Computed values

PBE+U run on triclinic MoGdO₄Br (#2) finished: lattice parameter a = 7.082 Å, cell parameter along the b axis = 7.407 Å, lattice parameter c = 11.05 Å
GGA-PBE run on NbVN2 (P4/mmm) finished: lattice parameter a = 3.048 Å, lattice parameter c = 4.283 Å, mass density = 7.171 g/cm^3, mean distance to the closest neighbouring atom = 2.142 Å